Formula	Symmetry	Case	Theory	50% thermal conductivity accumulation frequency [cm-1]	90% thermal conductivity accumulation frequency [cm-1]
triclinic MgAl2Te3Se	P1, #1	calculated at 300 K	r2SCAN+rVV10	35	82
orthorhombic ordered Sr0.75Ca0.25O	Cmmm, #65	calculated at 300 K	r2SCAN meta-GGA	61	158
CuAu-I-type GaSb0.5As0.5	-	calculated at 300 K	r2SCAN+rVV10	49	103
cubic Ca4As2Se	Fd-3m, #227	calculated at 300 K	r2SCAN+rVV10	39	111